First-principles data

BEEF-vdW on rescaled rev-vdW-DF2 geometries gives Ge substituting for one Al atom in the top layer of Al/Rh-terminated RhAl(110) (remark: the same calculation in rev-vdW-DF2 missed its lab check on pure metals) an E_f(Ge_Al) with respect to solid Ge and Al of 0.36 eV and a segregation energy ΔE_seg referenced to a like site 4.3 Å beneath the surface (negative values favour this site) of -1.24 eV. r2SCAN+rVV10 on rescaled rev-vdW-DF2 geometries gives Zn in place of one Al atom in the top plane of the Al(111) surface (remark: the same calculation in rev-vdW-DF2 missed its lab check on pure metals) an E_f(Zn_Al) with respect to solid Zn and Al of 0.06 eV and a segregation energy ΔE_seg referenced to a like site 4.7 Å beneath the surface (negative values favour this site) of -0.12 eV.